## V_N–H complex near the Al2O3/GaN(0001) interface, at a depth of 0.9 Å in GaN, measured from interface 2 between its N face (000-1) and Al2O3
HSE06 results
remark: one site in one model; a lower state of another sort isn't counted; the passivant doesn't stay bonded at the defect; an unsure charge correction; not checked against measurements
binding energy of H relative to an interstitial H 5.1 Å into the GaN, E_F at the VBM of GaN (positive = bound): 1.22 eV